First-principles data

Crystal  System  Theory  Remark  Minimum Ti–Ti distance within the cluster [Å]  Shortest adsorbate–N(surface) distance [Å]  Overall charge state of the cluster from Bader charge analysis [e]  Total Hirshfeld spin moment of the cluster [μ_B]  Binding energy of the cluster to the surface, relative to the free cluster in the same frozen geometry (positive if bound) [eV]
a 6-atom Ti cluster on β-Si3N4(10-10) with 4.5 NH2 and 4.5 NH per nm²  lowest heaped or upright form  r2SCAN+rVV10  may include a change of the surface itself  2.42  2.14  1.30  4.1  4.45